compound  symmetry  system  method  highest spin magnetic moment among all atomic sites [μB]
Mn2TeSe  P3m1  spins ferromagnetic  GGA-PBE  4.229